Calculated properties

1. Cu3S2 (R-3m): r2SCAN formation energy per atom -0.2 eV atom⁻¹
2. W3Mg3La4O18 (P-1): HSE06 formation energy per atom -2.9 eV atom⁻¹
3. Zr4Cu3N4S4 (R-3m): r2SCAN formation energy per atom -1.4 eV atom⁻¹
4. Ir4NdCsSi4 (P4/nmm): r2SCAN formation energy per atom -0.8 eV atom⁻¹
5. CdCa2O3 (C2/m): r²SCAN+rVV10 formation energy per atom -2.6 eV atom⁻¹
6. Ta4Ag3S8 (P63mc): r2SCAN formation energy per atom -0.9 eV atom⁻¹
7. Mg3Se2S (Immm): r²SCAN+rVV10 formation energy per atom -1.5 eV atom⁻¹
8. orthorhombic GaLaO3: r²SCAN+U formation energy per atom -3.1 eV atom⁻¹
9. Ta2Te3 (C2/m): r²SCAN+D4 formation energy per atom -0.4 eV atom⁻¹
10. Pd17LaSr6 (R3m): r2SCAN formation energy per atom -0.6 eV atom⁻¹
11. HgFe4Mn (Cmcm): r2SCAN formation energy per atom 0.0 eV atom⁻¹
12. Y4K3Te8 (C2/m): r²SCAN+rVV10 formation energy per atom -1.6 eV atom⁻¹